Co5V3 [Cmmm, No. 65] by r²SCAN → ρλ product along the least favorable axis 17.0 ×10⁻¹⁶ Ω m², degree of spin polarization of the current 18 %
Sn6V6Zr [P6/mmm, No. 191] by r²SCAN → ρλ product along the least favorable axis 32.0 ×10⁻¹⁶ Ω m², degree of spin polarization of the current 0.0 %
Zn3Pt4Sr2Ge [P-4m2, No. 115] by r²SCAN → ρλ product along the least favorable axis 38.0 ×10⁻¹⁶ Ω m²
Y2IrCu [P4/mmm] by r²SCAN → ρλ product along the least favorable axis 11.2 ×10⁻¹⁶ Ω m²
W2FeMgN4 [P21/m, No. 11] by r²SCAN → ρλ product along the least favorable axis 700 ×10⁻¹⁶ Ω m², degree of spin polarization of the current -58 %
Ba2SrCaCu [P4/mmm] by r²SCAN → ρλ product along the least favorable axis 37.2 ×10⁻¹⁶ Ω m²
SnAlPd4La2 [P-3m1, No. 164] by r²SCAN → ρλ product along the least favorable axis 30.7 ×10⁻¹⁶ Ω m²
SnGaAg [Imm2, No. 44] by r²SCAN → ρλ product along the least favorable axis 17.8 ×10⁻¹⁶ Ω m²
AgLa3N3 [P4/mmm, No. 123] by r²SCAN → ρλ product along the least favorable axis 44.8 ×10⁻¹⁶ Ω m²
Ir5NbTi6 [Cmmm, No. 65] by r²SCAN → ρλ product along the least favorable axis 22.3 ×10⁻¹⁶ Ω m²
CrTi2Si6 [C222, No. 21] by r²SCAN → ρλ product along the least favorable axis 24.1 ×10⁻¹⁶ Ω m²
CuSeS [Pmn21, No. 31] by r²SCAN → ρλ product along the least favorable axis 15.8 ×10⁻¹⁶ Ω m²